Calculated properties

Q: What does DFT (PBEsol) give for orthorhombic GaAl3As3Sb (Pmm2)?
A: The longitudinal sound velocity vl (polycrystalline) is 5.198 km/s, the transverse acoustic velocity vT in polycrystalline form is 2.938 km/s and the Debye temperature from elastic constants is 336.0 K.

Task: estimate the DFT (PBEsol) result for cubic MgTiIrGa (F-43m).
Answer: me* 0.90 m0

Task: estimate the r2SCAN meta-GGA result for rhombohedral LiRuF6 (R-3).
Answer: volume per atom 12 Å³ per atom

Task: estimate the r2SCAN meta-GGA result for Mn3Co4Ge (I4/mmm).
Answer: cell parameter a 4.016 Å, cell length c 11.39 Å, theoretical density 8.550 g/cc, mean distance to the closest neighbouring atom 2.455 Å, shortest Co–neighbor distance in the first coordination shell 2.452 Å and longest Co bond length in the first coordination shell 2.466 Å

Task: estimate the r2SCAN+D3(BJ) result for N3Cl (Cmc21) (remark: doubtful).
Answer: volume per atom 17 Å³ per atom

Q: What does DFT (PBEsol) give for rhombohedral BaSrAsI (R3m) (-0.8% biaxial strain in the (11-20) plane)?
A: The calculated bandgap is 1.2 eV.

Q: What does r2SCAN meta-GGA give for orthorhombic RuPt5 (Cmmm) (on the lattice of RuIr5)?
A: The DOS near EF (about ±0.2 eV) is 1.360 states/eV per atom.

Task: estimate the r2SCAN+rVV10 result for trigonal W2MnS4Se2 (P3m1) (remark: not the ground state).
Answer: E_form -0.8 eV per atom